VNi₅ intermetallic in C2/m, (110) facet, 9.4 Å film by DFT-r2SCAN → work function Φ 4.79 eV
GaAl3BAs5 in Imm2 by DFT-r2SCAN → harmonic mean of the directional hole effective masses 0.234 m_0